{"compound": "SrGe3Te4", "space_group": "Pm", "system": "at the lattice parameters of BaGe3Te4", "method": "DFT-HSE06", "calculated lowest direct band-gap energy E_dir [eV]": 0.953, "median energy of optical excitations [eV]": 3.170}
{"compound": "Sn2Ge5Te7", "space_group": "R-3m", "system": "+2% axial strain in the [0001] direction", "method": "DFT-r2SCAN", "strain averaged over the two transverse directions [%]": -0.622}
{"compound": "Pb2HfZrF12", "space_group": "C222", "method": "WC", "remark": "doubtful: it includes the strain energy of another functional's geometry", "heat of formation [eV/atom]": -3.28}
{"compound": "MnFe3CoNi", "space_group": "Amm2", "method": "DFT (LDA)", "electronic density of states near the Fermi level (within about 0.2 eV) [states/eV per atom]": 1.594, "degree of spin polarisation around EF [%]": -5.41, "highest spin magnetic moment among all atomic sites [μB]": 2.337}
{"compound": "ordered Tl2Se0.5S0.5", "space_group": "R-3m", "method": "MACE-MPA-0 (machine-learned potential)", "remark": "without LO-TO splitting", "maximum zone-center phonon frequency (no LO-TO splitting) [cm⁻¹]": 217}
{"compound": "LiAlSe2", "space_group": "I-42d", "method": "PET-MAD-S 1.6 (machine-learned potential)", "heat of formation [eV/atom]": -1.27}
{"compound": "Sc2CuC2", "space_group": "C2/m", "system": "-3% uniaxial strain along [001]", "method": "PET-OMat-S (machine-learned potential)", "remark": "doubtful: it relaxed to a cell whose proportions differ from the given one's by over 8%", "cell volume per atom [Å^3/atom]": 13.3}
{"compound": "alpha-SrAl2O4", "system": "-1.5% biaxial strain parallel to (010), zero out-of-plane strain", "method": "DFT-PBEsol", "median energy of optical excitations [eV]": 10.73, "energy relative to the unstrained structure [meV atom⁻¹]": 4.204, "half-trace of the in-plane stress tensor (compression negative) [GPa]": -3.052}
{"compound": "Sr4Ni3P", "space_group": "Pmm2", "system": "at the lattice parameters of Sr4Pt3P", "method": "DFT-PBEsol", "electronic density of states near the Fermi level (within about 0.2 eV) [states/eV per atom]": 0.593, "G_Hill [GPa]": 18.28, "Hill-averaged Young's modulus [GPa]": 45.19, "VRH Poisson's ratio": 0.236, "longitudinal wave velocity of the polycrystalline aggregate [km s⁻¹]": 3.447, "shear sound speed (polycrystalline) [km s⁻¹]": 2.027}
{"compound": "ordered HgS0.2Te0.8", "space_group": "Imm2", "system": "biaxial ε∥ = +3%, (010) plane", "method": "DFT-PBEsol", "energy relative to the unstrained structure [meV atom⁻¹]": 12.48, "half-trace of the in-plane stress tensor (compression negative) [GPa]": 2.010}
{"compound": "PbZrO3", "space_group": "Amm2", "method": "DFT-r2SCAN", "heat of formation [eV/atom]": -2.76}
{"compound": "Zr2CrMnCo2", "space_group": "Cmcm", "system": "biaxial ε∥ = +1.5%, (100) plane", "method": "DFT-HSE06", "remark": "doubtful: it relaxed to a cell whose proportions differ from the given one's by over 8%", "calculated band gap Eg [eV]": 0.00}
{"compound": "CsRbMgI4", "space_group": "Cmcm", "method": "DFT-r2SCAN", "cell volume per atom [Å^3/atom]": 45.4}
{"compound": "Hf4Mn", "space_group": "I4/m", "method": "MACE-MPA-0 (machine-learned potential)", "B0 [GPa]": 123}
{"compound": "ScPb", "space_group": "Pnma", "method": "DFT-HSE06", "electronic density of states near the Fermi level (within about 0.2 eV) [states/eV per atom]": 0.502, "G_Hill [GPa]": 26.11, "Hill-averaged Young's modulus [GPa]": 69.34, "VRH Poisson's ratio": 0.328, "longitudinal wave velocity of the polycrystalline aggregate [km s⁻¹]": 3.497, "shear sound speed (polycrystalline) [km s⁻¹]": 1.771}
{"compound": "ordered Ge0.125Si0.875", "space_group": "R-3m", "system": "+2.4% biaxial strain parallel to (0001), zero out-of-plane strain", "method": "DFT-r2SCAN", "electronic density of states near the Fermi level (within about 0.2 eV) [states/eV per atom]": 0.431, "energy relative to the unstrained structure [meV atom⁻¹]": 13.59, "half-trace of the in-plane stress tensor (compression negative) [GPa]": 3.995}
{"compound": "AmCl2", "space_group": "P2_1/c", "method": "BLYP+U", "highest spin magnetic moment among all atomic sites [μB]": 6.500}
{"compound": "Sr2CaCoS6", "space_group": "P2_1/c", "method": "DFT-PBEsol", "cell volume per atom [Å^3/atom]": 21.0}
{"compound": "MnSnS4", "space_group": "P2/m", "system": "AFM stacking of FM (100) layers", "method": "BEEF-vdW", "remark": "doubtful: it includes the strain energy of another functional's geometry", "E − EFM (FM-initialized reference) [meV per Mn atom]": 1.14}
{"compound": "1T-PdSe2", "method": "rVV10", "B0 [GPa]": 62}
{"compound": "CaLiBi", "space_group": "P6_3/mmc", "method": "rMS-RPBEl", "cell volume per atom [Å^3/atom]": 27.0}
{"compound": "BiSbP2Te6", "space_group": "Cm", "system": "-4.5% biaxial strain in the (100) plane", "method": "r²SCAN+D3(BJ)", "distance from tellurium to the furthest atom in its first coordination sphere [Å]": 3.106, "out-of-plane strain normal to (100) [%]": 3.704}
{"compound": "Cd2BiSbO6", "space_group": "R-3", "method": "DFT-PBEsol", "electron effective mass m* [m_e]": 0.33}
{"compound": "Sr5TaSb3O15", "space_group": "P3m1", "method": "DFT-PBEsol", "heat of formation [eV/atom]": -2.43}